CaCdCl2H2O2 in P3m1, No. 156 / hybrid DFT (HSE06) / theoretical band gap 4.92 eV
β-GeS2 in P2_1/c, No. 14 / r2SCAN+rVV10 / electron mass (along a) 0.35 m_e / electron mass (along b) 2.6 m_e / electron mass (along c) 10 m_e